Within r2SCAN+U, kagome-staircase Ni3V2O8 is found to have a Ni 3d electron count per atom (filled states) of 8.2, an occupied Ni 3d band centre relative to the VBM of -2.59 eV, a V 3d electron count per atom (filled states) of 2.9, an occupied V 3d band centre relative to the VBM of -3.55 eV, an O 2p electron count per atom (filled states) of 4.9 and an occupied O 2p band centre relative to the VBM of -2.95 eV.